First-principles data

Q: What does a collision-limit estimate on PBE0-D3(BJ) give for the gas-phase reaction Nb(NEt2)5 → Nb(NEt2)4 + NEt2 (remark: not checked against measurements)?
A: The maximum possible log10 k∞ at 200 °C, k∞ in s⁻¹ is 3.5, the maximum possible log10 k∞ at 300 °C, k∞ in s⁻¹ is 6.7 and the maximum possible log10 k∞ at 400 °C, k∞ in s⁻¹ is 8.9.

Task: estimate the a collision-limit estimate on ωB97M(2)//PBE0-D3(BJ) result for the gas-phase reaction SbCl3(NH3) → SbCl3 + NH3 (remark: not checked against measurements).
Answer: maximum possible log10 k∞ at 200 °C, k∞ in s⁻¹ 12.2 and maximum possible log10 k∞ at 300 °C, k∞ in s⁻¹ 12.9

Q: What does a collision-limit estimate on CCSD(T)//PBE0-D3(BJ) give for the gas-phase reaction Zr(NMe2)3(SMe) → Zr(NMe2)3 + SMe (remark: not checked against measurements)?
A: The maximum possible log10 k∞ at 200 °C, k∞ in s⁻¹ is -22.7, the maximum possible log10 k∞ at 300 °C, k∞ in s⁻¹ is -15.5 and the maximum possible log10 k∞ at 400 °C, k∞ in s⁻¹ is -10.4.

Task: estimate the a collision-limit estimate on ωB97M(2)//PBE0-D3(BJ) result for the gas-phase reaction Ga(EtCp) → Ga + EtCp (remark: not checked against measurements).
Answer: maximum possible log10 k∞ at 200 °C, k∞ in s⁻¹ -22.1, maximum possible log10 k∞ at 300 °C, k∞ in s⁻¹ -15.3 and maximum possible log10 k∞ at 400 °C, k∞ in s⁻¹ -10.5